Simulation summary

| crystal | space group | case | method | remark | result |
|---|---|---|---|---|---|
| bare (001) face of TiSi₂ in the C54 structure (Strukturbericht notation) | - | reaction MoO2Cl2 → MoO2Cl* + Cl* at a full inhibitor layer of ethanol (bound by EtOH → C2H5O* + H*; 5.1 per nm²), less one molecule per cell,, in-plane cell area 1.57 nm² | r2SCAN+rVV10 | an unconfirmed saddle; other bonds change too; the inhibitors move aside, over an unknown barrier; the slab has a lower form | transition-state Bader charge of the reacting Mo atom 1.82 e; transition-state Bader charge of the reacting Cl atom -0.65 e |
| amorphous SiO₂ dried to 1.4 free OH per nm², with strained Si atoms exposed | - | tricarbonyl(trimethylenemethane)ruthenium adsorbed, in-plane cell area 1.45 nm² | r2SCAN+rVV10 | not checked against measurements; one patch of a glass that a learned potential made; the slab has a lower form | molecular adsorption energy, E(surface + molecule) − E(surface) − E(molecule) -0.71 eV |
| bare Cu(111) | - | reaction Hf(OtBu)4 → C16H35HfO4* + H* (by C-H scission; Hf(OtBu)4 = tetrakis(tert-butoxo)hafnium) at a full inhibitor layer of butanethiol (bound by BuSH → C4H9S* + ½ H2; 6.1 per nm²), less one molecule per cell,, 1.48 nm² cell, gas at 10 Pa | transition-state theory on rev-vdW-DF2//r2SCAN+rVV10 | not checked against measurements; a surface atom is drawn up, over an unknown barrier; an unconfirmed saddle; with estimated vibrations | Arrhenius activation energy at 250 °C, relative to the adsorbed state 2.45 eV; log10[k(250 °C)/s⁻¹] for the adsorbed precursor state reacting -12.0; log10 of the reverse rate constant in s⁻¹ at 250 °C 6.8; log10 of the reactive uptake coefficient at 250 °C -26.9 |
| gas-phase ion-pair formation e⁻ + Hf(OiPr) → Hf⁺ + OiPr⁻ + e⁻ | - | - | B2GP-PLYP-D3(BJ)//ωB97X-D3(BJ) | not checked against measurements; an atom's spin-orbit lowering may be too small | minimum energy thermochemically required for the reaction at 0 K 10.14 eV |
| reaction chd* → cyclo[CH2CHCHCHCHCH]* + H* on Al-terminated RuAl(100) | - | chd: 1,3-cyclohexadiene | harmonic transition-state theory on r2SCAN+rVV10//rev-vdW-DF2 | the same calculation in rev-vdW-DF2 missed its lab check on barriers; the program warned about an electronic state | log₁₀ of the forward rate constant k_f (s⁻¹) at 200 °C 1.9; log₁₀ of the forward rate constant k_f (s⁻¹) at 300 °C 3.9; log₁₀ of the forward rate constant k_f (s⁻¹) at 400 °C 5.4; log10(k_rev/s⁻¹) at 300 °C, per site at unit coverages 6.0; log10 of the reactive uptake coefficient per gas-surface collision at T = 300 °C -0.2 |
| a-InGaZnO₄ (cooling rate 3 K/ps) | - | O atom (bonded to 2 In, 1 Ga and 1 Zn; 3.52 Å from the defect) at interstitial H (charge -1; as H on metal; nearest metals In at 1.9 Å, In at 2.0 Å, Ga at 2.7 Å, Ga at 2.8 Å and Zn at 3.0 Å) | r²SCAN | such values missed their lab check; a learned potential made the glass; usually not the lowest form at this charge | NQCC C_Q for ¹⁷O -1.77 MHz; asymmetry parameter η of the electric field gradient tensor 0.45 |
| amorphous In-Zn mixed oxide with a molar In-to-Zn ratio of 1:1 | - | O atom (bonded to 2 In and 2 Zn; 2.80 Å from the defect) at an O vacancy (charge 0; the missing O was bonded to 1 In and 3 Zn; nearest metals Zn at 1.4 Å, Zn at 1.8 Å, Zn at 1.9 Å, In at 2.3 Å and Zn at 3.0 Å) | HSE06 on r2SCAN geometries | such values missed their lab check; a learned potential made the glass | NQCC C_Q for ¹⁷O 2.71 MHz |
| a 4-atom Cu cluster on Si(100)-(2×1), with one OH and one H on each dimer, and every OH on the same side of the row | - | unreacted with the surface | r2SCAN+rVV10 | this method missed its lab check; an atom lies within the surface; may include a change of the surface itself; rests on an intact structure that is metastable against reacting with the surface; the flat form isn't level | energy of the heaped or upright form less the flat-lying form 0.09 eV |
| formation of cyclo[CH₂CH₂CH₂CH₂CHCH]* and H* from cyclo[CH₂CH₂CH₂CH₂CH₂CH]* on the TiN(100) facet with N/Ti termination | - | - | harmonic transition-state theory on rev-vdW-DF2 | this method missed its lab check on barriers | log₁₀ of the forward rate constant k_f (s⁻¹) at 200 °C 2.6; log₁₀ of the forward rate constant k_f (s⁻¹) at 300 °C 4.4; log₁₀ of the forward rate constant k_f (s⁻¹) at 400 °C 5.8; log10(k_rev/s⁻¹) at 300 °C, per site at unit coverages 8.0 |
| two-atom system of uncharged Br and Pd in free space | - | lowest-lying state found, central collision (b = 0), energy in the centre-of-mass frame | scalar-relativistic MP2 | not checked against measurements; less sure, as one determinant describes the pair poorly | internuclear separation at closest approach for E = 3000 eV 0.4643 Å |
| the reaction CH3OH* → CH2OH* + H* on Al/Sc-terminated Al3Sc(111) | - | - | harmonic transition-state theory on optB88-vdW//rev-vdW-DF2 | the same calculation in rev-vdW-DF2 missed its lab check on barriers | log₁₀ of the forward rate constant k_f (s⁻¹) at 200 °C -2.3; log₁₀ of the forward rate constant k_f (s⁻¹) at 300 °C 0.2; log₁₀ of the forward rate constant k_f (s⁻¹) at 400 °C 2.0; log10(k_rev/s⁻¹) at 300 °C, per site at unit coverages 1.4; log10 of the reactive uptake coefficient per gas-surface collision at T = 300 °C -7.8 |
| RuO₄/Cu₂O(111), clean surface | - | non-dissociative adsorption, θ = 0.81 nm⁻² | HSE06-D3//r2SCAN+rVV10 | not checked against measurements; partly dissociated, with a bond stretched by over 18%; a bond of the surface opens | adsorbate binding energy E_b (more negative = stronger binding) -1.75 eV |
| solution-phase reaction CH₃COOH + Si(OH)₃(OSiH₃) → Si(OH)₃(OC(O)(CH₃)) + SiH₃(OH) (solvent: water) | - | undissociated species, c = 1 mol/L, pure H2O as implicit solvent only | DLPNO-CCSD(T)/CBS//B3LYP-D4 plus ωB97M-V/SMD solvation | checked against only a few measurements | ΔG_rxn at 25 °C 29.7 kJ/mol |
| Ti | P6₃/mmc | loosely packed step along the [11̄00] direction on the (0001) facet, stepped (112̄4) face without reconstruction, monolayer steps, 2.9 Å terrace width, two alternating steps averaged, mean of the 11-coordinate Ti atoms counting bonds up to 3.41 Å | PBEsol | - | atomic shift from the bulk-truncated position perpendicular to the vicinal plane (positive toward the vacuum) 0.07 Å; average relative bond-length change Δd/d_bulk -0.5 %; ε_d − E_F (occupied states only) -1.17 eV |
| vitreous MgAl₂O₄ | - | reaction Mg-O + H2O → Mg-OH + H-O of one molecule with one Mg-O bond, a single bond of length 1.97 Å selected for low TS energy, target Mg bound to 5 O, departing O bound to 1 Al plus 2 Mg at 94° and 137° from the bond | r2SCAN+rVV10 | this method missed its lab check on reaction energies; a learned potential made the glass; other bonds change too; the search is unsure in glasses with a metal; the molecule falls apart with no barrier; the attacked bond doesn't fully break | reaction energy relative to the gas-phase molecule and the pristine glass (negative = exothermic) -0.61 eV |
| m-HfO₂ | - | Ir interstitial, spin-polarized, total moment 1 μB at charge state 0 and 0 μB at charge state -1, not the lowest-energy structure but a metastable one at charge state -1 | r²SCAN | one charge is never the lowest (negative U); from an extrapolated curve; such barriers missed their lab check, and real ones can be far lower | electron capture barrier E_b (classical, CCD, initial charge state q = 0) 0.01 eV |
| MoO₂NBr adsorbed on the Mo/N-terminated (001) surface of β-Mo₂N | - | - | r2SCAN+rVV10//rev-vdW-DF2 | the same calculation in rev-vdW-DF2 missed its lab check | energy of formation from Mo(s), HBr(g), NH₃(g), H₂O(g) and H₂(g) -4.20 eV |
| gaseous Nb(NtBu)Br | - | name: bromo(tert-butylimido)niobium | ωB97M-V without VV10//ωB97X-D3(BJ) | not checked against measurements | mean electronic polarisability at zero frequency 21.3 Å³ |
| gas-phase ion-pair formation e⁻ + HfH(vinyl)3 → Hf(vinyl)3⁺ + H⁻ + e⁻ | - | - | B2GP-PLYP-D3(BJ)//ωB97X-D3(BJ) | not checked against measurements | minimum energy thermochemically required for the reaction at 0 K 8.40 eV |
| the gas-phase dissociative electron attachment e⁻ + RuF3 → RuF2⁻ + F | - | - | CCSD(T)//ωB97X-D3(BJ) | not checked against measurements | minimum energy thermochemically required for the reaction at 0 K 1.10 eV |
| Al₂O₃ (amorphous, 7.2 surface OH per nm²) | - | Br atom (bonded to Ti; one of 2 alike) of intact adsorbed TiBr4, surface coverage 0.90 nm⁻² | r2SCAN ΔSCF on r2SCAN+rVV10 geometries | its lab check passed, but had no case like this; one small patch, and a learned potential made the glass; the surface is metastable, as it has a lower form; partly dissociated, with a bond stretched by over 18%; a bond of the surface opens | binding energy E_b of the bromine 3d5/2 level with respect to the vacuum level of the surface without adsorbates (calibrated to one measured line) 73.10 eV |
| β-Si3N4(0001) with 6.0 NH2 and 6.0 NH per nm² | - | O atom (in CO; bonded to C; accepting an H bond from N) of reacted CO (turned into CH2NO (with NH2 from the slab, on Si)), coverage 0.67 per nm² | PBEsol ΔSCF on r2SCAN+rVV10 geometries | not checked against measurements; other products may be lower; less sure, as electrons probably drifted into a level that the hole pulls down | O 1s core-electron binding energy shift (ΔCEBE) relative to O bound to C in an isolated CO molecule -7.85 eV |
| pristine Mo(110) | - | bis(tert-butylimido)bis(dimethylamido)molybdenum adsorbed on a full inhibitor layer of bis(dimethylamino)dimethylsilane (bound by SiMe2(NMe2)2 → SiC6H17N2* + ½ H2; 2.0 per nm²), 1.54 nm² supercell, gas pressure 10 Pa | transition-state theory on optB88-vdW//r2SCAN+rVV10 | not checked against measurements; with estimated vibrations | log₁₀ of the equilibrium fractional surface coverage of the undissociated molecule at 250 °C, reactions excluded -6.9 |
| *(CH₃)₃CNH₂ → *CH₃C(CH₂)(CH₃)NH₂ + *H over Ni(111) | - | - | r2SCAN+rVV10//rev-vdW-DF2 | not checked against measurements | reaction energy with each species adsorbed separately 0.03 eV |